DFT results

At the HSE level, orthorhombic In2STe (space group Pmn2_1) (remark: doubtful: it includes the strain energy of another functional's geometry) shows an E_mix (ref. InS and InTe, both Pnnm) of 13.82 meV/atom.